First-principles data

MnOs in P-6m2 / r²SCAN / cell volume per atom: 13.7 Å³ per atom
trigonal Ba2MnF6 in P-3m1, #164 / r2SCAN+U / E_form: -3.77 eV atom⁻¹
β-V2O5 in P21/m, #11 / r2SCAN+rVV10 / K0: 66 GPa; vs experiment: V2O5 (Pmmn): bulk modulus 50 GPa
monoclinic Pb6S5 in C2/m, #12 / rev-vdW-DF2 / crystal density: 7.66 g/cm^3 / E_compound − E_competing phases: 91 meV/atom / Fermi-level density of states: 0.07 per eV per atom
uzonite (As4S5) / HSE06+D3 / calculated band gap Eg: 2.37 eV
rhombohedral Cu2Cd3P10 in R3m, #160 / r²SCAN / E_form: -0.19 eV atom⁻¹
orthorhombic Ti3Sn7O20 in Cmmm, #65 / r²SCAN / calculated band gap Eg: 2.38 eV
tetragonal Ta2CrB2 (301) surface in P4/mbm, #127, ISPIN = 1 / r²SCAN / surface energy γ: 3.89 J/m2
NaGdO2 in I41/amd / r²SCAN / maximum local moment m_max: 6.86 μ_B / saturation magnetisation μ_0M_s: 0.00 T / energy by which FM order is favored over the best competing order: -6 meV per magnetic atom
tetragonal Al2SnTe in I-42d, #122 / G0W0@r2SCAN / smallest vertical quasi-particle gap at the G₀W₀ level with an r²SCAN reference: 1.87 eV / Eg,dir − Eg (G0W0 on r2SCAN): 0.05 eV
γ-LiFeO2 in I41/amd / PBEsol+DMFT at 600 K, paramagnetic / equal-time local moment from DMFT: 4.714 μ_B / long-time local moment from DMFT: 4.69 μ_B / DMFT gap in the paramagnetic phase: 3.5 eV
tetragonal Sr2OTe in P4/nmm, #129 / HSE / calculated smallest valence-to-conduction band separation at the same k-point: 1.86 eV / crystal density: 4.22 g/cm^3 / E_compound − E_competing phases: 239 meV/atom
hexagonal ZrMn2 (11-22) surface in P63/mmc, #194 / r²SCAN / workfunction: 3.88 eV
rhombohedral Mg2AlCr3S8 in R-3m, #166 / spin-polarised G0W0@HSE06 (with r2SCAN+U's spin-orbit coupling added) / exchange splitting of the conduction band minimum from G0W0 on top of HSE06 including spin-orbit coupling: 0.00 eV / HSE06+G0W0 band gap with spin-orbit coupling: 3.50 eV / E(lowest empty d) − E_CBM (G₀W₀/HSE06 + SOC): 0.00 eV
Na2H2P2O7·6H2O in C2/c / HSE06+D3 / E_form: -1.51 eV atom⁻¹; vs experiment: Na2H2P2O7(H2O)6 (phase not stated): formation enthalpy -1085.5 kcal/mol, or -1.5184 eV/atom (298 K)
SrV2O6 in Pnma / r2SCAN+U / crystal density: 4.22 g/cm^3 / E_compound − E_competing phases: -5 meV/atom